DFT results

rhodium monosilicide (RhSi) in Pnma, isolated 0.93 nm thick (010) slab, 6-layer slab at 300 K, current in the [100] direction
functional: r²SCAN
remark: not checked against measurements
ballistic conductance per width G/W at -0.2 eV relative to the Fermi level: 2.72 G₀/nm
ballistic conductance per width G/W at -0.1 eV relative to the Fermi level: 2.82 G₀/nm
ballistic conductance per width G/W at +0.1 eV relative to the Fermi level: 3.25 G₀/nm
ballistic conductance per width G/W at +0.2 eV relative to the Fermi level: 3.52 G₀/nm

reaction Mo(PhMe)2* → Mo(cyclo[C(CH2)CHCHCHCHCH])(PhMe)* + H* on Mo(110) precovered with 9.1 H per nm², periodic surface cell of 1.75 square nanometres
functional: optB88-vdW//rev-vdW-DF2
remark: the same calculation in rev-vdW-DF2 missed its lab check on clean surfaces' barriers; any barrier to entering the layer is left out
transition-state energy referenced to the vapour-phase reactant: -1.27 eV